DFT results

tetragonal samarium vanadium oxide SmVO4 (space group I41/a) was studied in HSE06 (remark: 4f moments left out), where its magnetization M equals 0.00 μB/atom.
Within r2SCAN, rhombohedral La2Ag2Zn15 intermetallic (space group R-3m) is found to have a magnetization M of 0.00 μB/atom.
cubic calcium rhodium silver hydride CaRhAgH6 (space group F-43m) was studied in r2SCAN, where its magnetization M equals 0.00 μB/atom.
hexagonal Ti5CuSn3 intermetallic (space group P63/mcm) was studied in PBEsol, where its magnetization M equals 0.00 μB/atom.
Within r²SCAN+rVV10, orthorhombic MoAs2O6 (space group Fmm2) is found to have a magnetization M of 0.00 μB/atom.
Within HSE06, orthorhombic silver magnesium aluminum selenide AgMg2AlSe4 (space group Pmn21) is found to have a magnetization M of 0.00 μB/atom.
Within r²SCANh, orthorhombic PdSr15Ge16O48 (space group Imm2) (remark: the magnetic order is undecided) is found to have a magnetization M of 0.03 μB/atom.
cubic Fe3Rh intermetallic (space group Fm-3m) was studied in r2SCAN, where its magnetization M equals 2.40 μB/atom. In the lab, Fe0.75Rh0.25 (alloy) shows a saturation moment per atom of 2.39 μB (0 K).